Calculations on Pb2HfZrO6 (lead hafnium zirconium oxide) (space group R3m) with PBEsol yield a computed band gap of 3.0 eV.
Calculations on the Sc-Zn-Pb compound Sc2ZnPb (space group P4/mmm) (+1.5% uniaxial strain along [100]) with LDA yield a computed band gap of 0.0 eV.
Calculations on YScInN3 (yttrium scandium indium nitride) (space group P3m1) (-1% uniaxial strain along [0001]) with HSE06 yield a computed band gap of 2.2 eV.
Calculations on Hf4Co7Ge6 (hafnium cobalt germanide) (space group Im-3m) (+1.5% biaxial strain in the (110) plane) with PBE yield a computed band gap of 0.0 eV.